Simulation summary

[r2SCAN+rVV10] Hg2MgBr6 (C2/m, No. 12): nearest neighbours (Hg–Br) = 2.53 Å, nearest neighbours (Mg–Br) = 2.57 Å
[DFT-r2SCAN] Al2Ru3Hf (P4/mmm, No. 123): field gradient Vzz (Hf) = -2.34 ×10²¹ V/m², field gradient's asymmetry (Hf) = 0.00, quadrupole coupling size (Hf) = 190 MHz, highest NQR line (Hf) = 40.8 MHz, field gradient Vzz (Al) = -0.48 ×10²¹ V/m², field gradient's asymmetry (Al) = 0.00
[r2SCAN+rVV10] Sn2In2S3 (C2/c, No. 15): sunlight absorbed by an opaque piece = 53 %, daylight through a 10 nm film = 22 %, width of hyperbolic range = 0.00 eV, mean interband ε2 from 800 to 2500 nm = 9.2
[DFT-r2SCAN] Os2TlKO8 (C2/m, No. 12), 189Os Mössbauer parameters: isomer shift against a source of ¹⁸⁹Ir (Os) = -2.65 mm/s
[r2SCAN shifted to the HSE06 gap + SOC] Bi2PbF8 (C2/m, No. 12): onset of direct absorption at 1 per μm = 5.04 eV, theoretical onset above band gap = 0.14 eV, onset of direct absorption at 10 per μm = 5.31 eV, direct absorption at 589 nm = 0.00 per μm, efficiency of an ideal solar cell 0.5 μm thick by direct absorption = 0.0 %
[r2SCAN+rVV10] C12H24Al2F12N24Zn3 (R-3, No. 148): nearest neighbours (N–H) = 1.01 Å, nearest neighbours (C–H) = 1.08 Å, nearest neighbours (C–N) = 1.30 Å, nearest neighbours (H–F) = 1.63 Å, nearest neighbours (Al–F) = 1.78 Å, nearest neighbours (Zn–N) = 2.01 Å
[DFT-r2SCAN] Zr2AcLiN4 (Cmcm, No. 63): volume = 13.0 Å³ per atom
[DFT-r2SCAN] CoMo5V6 (Immm, No. 71): mean Bader charge (V) = 0.70 e, mean Bader charge (Mo) = -0.65 e, mean Bader charge (Co) = -0.94 e
[r2SCAN + SOC] half-Heusler VCoSn (F-43m): valence spin splitting = 0.00 meV, conduction spin splitting = 0.00 meV
[DFT-r2SCAN] V2ZrBaO8 (C2/m, No. 12): formation energy = -3.08 eV per atom
[DFT-HSE06] K2LaSmS4 (P2/m) (remark: 4f levels left out): theoretical least direct gap = 3.30 eV
[r2SCAN+rVV10] In2Te3 (I41md): electron density of states mass = 1.0 m_e, effective density of conduction states at 300 K = 2.7e+19 per cm³, distance to the next conduction band = 0.64 eV, hole mass = 0.73 m_e, hole density of states mass = 1.3 m_e, effective density of valence states at 300 K = 3.9e+19 per cm³ [experimental value: In2Te3 (α, F-43m): hole mass 1.23 m_e]
[DFT-r2SCAN] beta-Zr2O9P2: field gradient Vzz (Zr) = -11.8 ×10²¹ V/m², field gradient's asymmetry (Zr) = 0.13, quadrupole coupling size (Zr) = 50.0 MHz, highest NQR line (Zr) = 15.0 MHz, field gradient Vzz (P) = 2.64 ×10²¹ V/m², field gradient's asymmetry (P) = 0.77
[DFT-r2SCAN] CsK2AuO2 (Pnma): bulk modulus = 29 GPa
[r2SCAN+rVV10] IrLaCa2 (Cmcm, No. 63): mean Bader charge (Ca) = 1.08 e, mean Bader charge (La) = 0.48 e, mean Bader charge (Ir) = -2.63 e
[DFT-r2SCAN] TaScP2 (R3m, No. 160): electrons per atom (filled shells, Sc 3d) = 1.9, band centre from the Fermi level (filled shells, Sc 3d) = -3.42 eV, electrons per atom (filled shells, Ta 5d) = 4.1, band centre from the Fermi level (filled shells, Ta 5d) = -3.38 eV, electrons per atom (filled shells, P 3p) = 3.8, band centre from the Fermi level (filled shells, P 3p) = -4.12 eV